Calculated properties

Ca2Ni3Ge in P63/mmc / DFT (r2SCAN) / states at the Fermi level: 0.67 per eV per atom
Y2Sc2Ge2C in I4/mmm / DFT (r2SCAN) / colour CIELAB (L*): 75 / colour CIELAB (a*): -2 / colour CIELAB (b*): 6 / colour CIELAB (C*): 6
YSn in Cmcm / DFT (r2SCAN) / interband ε2 (3 eV): 15 / interband ε2 (5 eV): 9.4
Ti$_6$Nb$_2$Mo in P-3m1 / DFT (r2SCAN) / permittivity at 633 nm (ε1): -2.3 / permittivity at 633 nm (ε2): 17
Pd3InAl2 in P4/mmm / DFT (r2SCAN) / mean Bader basin volume (Pd): 20.7 Å³ / mean Bader basin volume (In): 17.0 Å³ / mean Bader basin volume (Al): 6.4 Å³
Ni$_2$IrB in Cmcm / DFT (r2SCAN) / resistivity times mean free path along worst axis: 11.8 ×10⁻¹⁶ Ω m² / spin polarisation of current: 13 %
Ca$_2$AlSn$_2$ in C2/m / DFT (r2SCAN) (remark: metallic, and in good metals electrons carry most of the heat) / bulk over shear modulus: 2.52 / longitudinal sound speed: 4.02 km/s / transverse sound speed: 2.05 km/s / mean sound speed: 2.30 km/s / Debye temperature: 227 K / minimum lattice thermal conductivity: 0.50 W/(m K)
K$_2$AgUCl$_8$ in P2/m / r2SCAN+U / field gradient Vzz (K): 1.48 ×10²¹ V/m² / field gradient's asymmetry (K): 0.31 / quadrupole coupling size (K): 2.16 MHz / highest NQR line (K): 1.10 MHz / field gradient Vzz (Ag): -18.2 ×10²¹ V/m² / field gradient's asymmetry (Ag): 0.08